Calculated properties

Q: What does OFR2 give for hexagonal Hf4GaAlN2 (space group P-6m2, hexagonal) (on the lattice of Ti4GaAlN2)?
A: The DOS within ~0.2 eV of E_F is 0.289 states/eV per atom.

Q: What does HSEsol give for hexagonal Ru6Ge2Si (space group P-6, hexagonal)?
A: The DOS within ~0.2 eV of E_F is 0.281 states/eV per atom.